## HgGeTeO₆ [P312, no. 149]
r2SCAN results
number of 5s electrons per tellurium atom in filled states: 0.7
barycentre of the filled part of the Te 5s band referenced to the valence band edge Ev: -9.85 eV
number of 5p electrons per tellurium atom in filled states: 1.3
barycentre of the filled part of the Te 5p band referenced to the valence band edge Ev: -5.47 eV
number of 2p electrons per oxygen atom in filled states: 5.0
barycentre of the filled part of the O 2p band referenced to the valence band edge Ev: -2.80 eV

## LaZn₂Al₃ [C2/m, no. 12]
r2SCAN results
number of 3p electrons per aluminum atom in filled states: 2.4
band center ε_3p − EF of occupied Al states: -3.69 eV

## Rb₂MnGeBr₆ [Fm3̄m, no. 225]
r2SCAN+U+rVV10 results
number of 4p electrons per rubidium atom in filled states: 6.0
barycentre of the filled part of the Rb 4p band referenced to the valence band edge Ev: -10.37 eV
number of 3d electrons per manganese atom in filled states: 5.2
barycentre of the filled part of the Mn 3d band referenced to the valence band edge Ev: -3.81 eV
number of 4s electrons per germanium atom in filled states: 1.9
barycentre of the filled part of the Ge 4s band referenced to the valence band edge Ev: -6.34 eV

## HfNi₁₅Si₄ [P4/mmm, no. 123]
r2SCAN results
number of 5d electrons per hafnium atom in filled states: 3.3
band center ε_5d − EF of occupied Hf states: -3.41 eV
number of 3d electrons per nickel atom in filled states: 8.9
band center ε_3d − EF of occupied Ni states: -2.15 eV
number of 3p electrons per silicon atom in filled states: 3.0
band center ε_3p − EF of occupied Si states: -5.09 eV

## Li2ZnW2O8 [P-1]
r2SCAN results
number of 3d electrons per zinc atom in filled states: 9.9
barycentre of the filled part of the Zn 3d band referenced to the valence band edge Ev: -4.11 eV
number of 5d electrons per tungsten atom in filled states: 3.1
barycentre of the filled part of the W 5d band referenced to the valence band edge Ev: -4.29 eV
number of 2p electrons per oxygen atom in filled states: 4.9
barycentre of the filled part of the O 2p band referenced to the valence band edge Ev: -2.62 eV

## MgZn4Ga2 [P-1]
r2SCAN results
number of 3d electrons per zinc atom in filled states: 10
band center ε_3d − EF of occupied Zn states: -7.87 eV
number of 4s electrons per gallium atom in filled states: 1.6
band center ε_4s − EF of occupied Ga states: -6.30 eV
number of 4p electrons per gallium atom in filled states: 3.1
band center ε_4p − EF of occupied Ga states: -3.28 eV

## Fr₂UF₈ [I4/mmm, no. 139]
r2SCAN+U results
number of 6d electrons per uranium atom in filled states: 1.3
barycentre of the filled part of the U 6d band referenced to the valence band edge Ev: -2.88 eV
number of 5f electrons per uranium atom in filled states: 2.2
barycentre of the filled part of the U 5f band referenced to the valence band edge Ev: -1.61 eV
number of 2p electrons per fluorine atom in filled states: 5.4
barycentre of the filled part of the F 2p band referenced to the valence band edge Ev: -1.37 eV

## AgMn3(H2AsO4)(AsO4)2 [C2/c]
r2SCAN+U results
number of 4s electrons per arsenic atom in filled states: 0.5
barycentre of the filled part of the As 4s band referenced to the valence band edge Ev: -10.17 eV
number of 4p electrons per arsenic atom in filled states: 1.2
barycentre of the filled part of the As 4p band referenced to the valence band edge Ev: -6.26 eV
number of 2p electrons per oxygen atom in filled states: 5.1
barycentre of the filled part of the O 2p band referenced to the valence band edge Ev: -4.15 eV

## Na₂HI [P4/nmm, no. 129]
r2SCAN results
number of 1s electrons per hydrogen atom in filled states: 1.6
barycentre of the filled part of the H 1s band referenced to the valence band edge Ev: -0.55 eV
number of 5p electrons per iodine atom in filled states: 5.7
barycentre of the filled part of the I 5p band referenced to the valence band edge Ev: -1.48 eV

## Y₄AsPS₂ [P2/m, no. 10]
r2SCAN results
number of 4d electrons per yttrium atom in filled states: 2.0
number of 4s electrons per arsenic atom in filled states: 1.5
band center ε_4s − EF of occupied As states: -11.48 eV
number of 4p electrons per arsenic atom in filled states: 3.9
band center ε_4p − EF of occupied As states: -3.28 eV
number of 3p electrons per phosphorus atom in filled states: 4.0

## YIn [Cmcm, no. 63]
r2SCAN results
number of 4d electrons per yttrium atom in filled states: 1.9
band center ε_4d − EF of occupied Y states: -1.49 eV
number of 5s electrons per indium atom in filled states: 1.1
band center ε_5s − EF of occupied In states: -5.64 eV
number of 5p electrons per indium atom in filled states: 2.5
band center ε_5p − EF of occupied In states: -1.80 eV

## Mg5ZnGa [P4/mmm]
r2SCAN results
number of 3d electrons per zinc atom in filled states: 10
band center ε_3d − EF of occupied Zn states: -7.63 eV
number of 4s electrons per gallium atom in filled states: 1.8
band center ε_4s − EF of occupied Ga states: -6.01 eV
number of 4p electrons per gallium atom in filled states: 3.6
band center ε_4p − EF of occupied Ga states: -2.48 eV